Calculated properties

Formula, Space group, Case, Theory, Remark, "Distance from the Ni atom to its nearest neighbour, P (charge +1) [Å]", Displacement of the Ni atom from the lattice site (charge +1) [Å]
ordered Ga0.25Al0.75P, P-43m, "Ni on the Al site (NiAl), an ordered alloy", r²SCAN, this charge state isn't settled, 2.24, 0.01